| compound | case | theory | remark | result |
|---|---|---|---|---|
| ligand-transfer intermediate in the gas-phase reaction ZnCl2 + AlI3 → ZnClI + AlClI2 | total spin 0, having both the existing and the new bonds | PW6B95-D3(BJ)//ωB97X-D3(BJ) | not checked against measurements | enthalpy relative to the separated reactants at 298 K -137.2 kJ/mol |
| Si vacancy near the Si4O5N2/Si(001) interface | 5.0 Å into the Si from interface 2, at a site bonded to 4 Si | HSE06 hybrid DFT | one site in one model; one charge is only metastable; a nearby site is lower; a lower state of another sort isn't counted; this method missed its lab check | (+1/0) charge transition level above the a-Si4O5N2 VBM 2.00 eV; depth of the (+1/0) defect level below the conduction band edge of amorphous Si4O5N2 4.01 eV |